Simulation summary

compound  space group  theory  formation energy [eV/atom]
MgVGe  I4/mmm  r2SCAN meta-GGA  -0.27